an N dangling bond (backed by three Ga) with S in place of the N near the interface of SiO2 on the polar faces of GaN, 1.0 Å into the GaN from interface 2, the N face, (000-1), of GaN against SiO2 by DFT-HSE06 (remark: one site in one model; not checked against measurements) -> passivation reaction energy (negative if exothermic) exchanging atoms with orthorhombic S8 and N2 molecules (Fermi level at mid-gap of GaN) -1.61 eV
N dangling bond (backed by three Ga) with S in place of the N near the interface of Al2O3 on GaN(0001), 1.3 Å into the GaN from interface 2, the N face, (000-1), of GaN against Al2O3 by DFT-r2SCAN (remark: one site in one model; not checked against measurements) -> passivation reaction energy (negative if exothermic) exchanging atoms with orthorhombic S8 and N2 molecules (Fermi level at mid-gap of GaN) -1.49 eV